Calculated properties

With r2SCAN+rVV10, we obtain for CuGdBaTe₂Se (space group Cmcm) a net spin moment of 0.00 Bohr magnetons per atom.

Calculations on CuMn₂Ge (space group P4/mmm) with r2SCAN yield a net spin moment of 0.00 Bohr magnetons per atom.

Calculations on InZn₂La₂ (space group Cmmm) with r2SCAN yield a net spin moment of 0.14 Bohr magnetons per atom.

Calculations on PtO2(O2) (space group C2/m) with r2SCAN+rVV10 yield a net spin moment of 0.00 Bohr magnetons per atom.

Calculations on CuCoLaP₂ (space group I4̄m2) with r2SCAN yield a net spin moment of 0.00 Bohr magnetons per atom.

With r2SCAN+U, we obtain for TlNiO₃ (thallium nickelate) (space group P2₁/c) a net spin moment of 0.20 Bohr magnetons per atom.

Calculations on Ga₂La₅Te₂ (space group Cmce) with r2SCAN+rVV10 yield a net spin moment of 0.33 Bohr magnetons per atom.

With r2SCAN+U+rVV10, we obtain for Rb2NiCl5 (space group I4mm) a net spin moment of 0.12 Bohr magnetons per atom.

Calculations on Fe3(H2)4(PO4)2 (space group P-1) with r2SCAN+rVV10 yield a net spin moment of 0.20 Bohr magnetons per atom.

Calculations on NiIr5 (space group Cmmm) with r2SCAN yield a net spin moment of 0.24 Bohr magnetons per atom.

With r2SCAN, we obtain for Pt₄V (space group I4/m) a net spin moment of 0.00 Bohr magnetons per atom.

With r2SCAN+U, we obtain for Eu2Co(BO3)2 (space group C2/m) a net spin moment of 1.00 Bohr magnetons per atom.

With r2SCAN+U, we obtain for Ti₂CrF₉ (space group C2) a net spin moment of 0.08 Bohr magnetons per atom.

With r2SCAN, we obtain for ZrMnIr (space group Imma) a net spin moment of 0.00 Bohr magnetons per atom.

Calculations on RhLaAsN (space group P4/nmm) with r2SCAN yield a net spin moment of 0.02 Bohr magnetons per atom.

Calculations on VCe₂Cs₂Se₆ (space group C2/m) with r2SCAN+rVV10 yield a net spin moment of 0.27 Bohr magnetons per atom.

Calculations on InCoTi (space group P6̄2m) with r2SCAN yield a net spin moment of 0.05 Bohr magnetons per atom.

Calculations on RuTlCl₆ (space group C2/c) with r2SCAN+rVV10 yield a net spin moment of 0.00 Bohr magnetons per atom.

Calculations on BaGdCuO₅B (space group P4bm) with r2SCAN yield a net spin moment of 0.00 Bohr magnetons per atom.

With r2SCAN+rVV10, we obtain for Cs2PuBr4Cl2 (space group C2/m) a net spin moment of 0.00 Bohr magnetons per atom.

Calculations on Mo2CoRh (space group Pmmm) with r2SCAN yield a net spin moment of 0.00 Bohr magnetons per atom.

With r2SCAN, we obtain for IrNi₆V (space group Amm2) a net spin moment of 0.38 Bohr magnetons per atom.

Calculations on Mn₄MgSi₈O₂₂ (space group P1) with r2SCAN+U yield a net spin moment of 0.00 Bohr magnetons per atom.

Calculations on InMn₈Ta₃ (space group P3m1) with r2SCAN yield a net spin moment of 0.00 Bohr magnetons per atom.

With r2SCAN+rVV10, we obtain for CrNiSe₂ (space group P2₁/c) a net spin moment of 0.00 Bohr magnetons per atom.

Calculations on GaAu₆Mn (space group C2/m) with r2SCAN yield a net spin moment of 0.57 Bohr magnetons per atom.

Calculations on Co₂O₃ (cobalt(III) oxide) (space group R3̄) with r2SCAN+U yield a net spin moment of 0.00 Bohr magnetons per atom.

With r2SCAN, we obtain for In₂NiCa₈ (space group C2/m) a net spin moment of 0.00 Bohr magnetons per atom.

With r2SCAN+U, we obtain for Ba2CuAmO6 (space group I4/m) a net spin moment of 0.00 Bohr magnetons per atom.

With r2SCAN, we obtain for Fe₇Se₈ (space group P3₁21) a net spin moment of 0.27 Bohr magnetons per atom. In experiments on Fe7Se8 (ordered NiAs type), the saturation moment per atom is 0.0933 μB.

With r2SCAN+U, we obtain for CeHfV2O6 (space group P1) a net spin moment of 0.00 Bohr magnetons per atom.

With r2SCAN+rVV10, we obtain for EuBa₃Br₄F₄ (space group P4mm) a net spin moment of 0.58 Bohr magnetons per atom.